Calculated properties

According to HSE06 hybrid DFT, a gallium–gallium defect pair (Ga<sub>Al</sub>–Ga<sub>Al</sub>) in α-Al<sub>2</sub>O<sub>3</sub> (No. 167) (charge -1, spin 1/2, about C1 symmetry, nucleus: O with 3 Al at 1.81 to 1.92 Å and 1 Ga at 2.00 Å, 2.0 Å from the atom with the most spin) (remark: this charge is never the stable one) has an isotropic ¹⁷O hyperfine constant A<sub>iso</sub> of -169 MHz, an anisotropic ¹⁷O hyperfine coupling constant b (A∥ = a + 2b) of -16.0 MHz, a ¹⁷O NQCC of 1.88 MHz, a quadrupolar asymmetry parameter η<sub>Q</sub> of 0.79, a N↑ − N↓ in the atom's Voronoi cell of 0.106 electrons and a s-projected spin magnetization within the atom's PAW sphere of 0.018 electrons.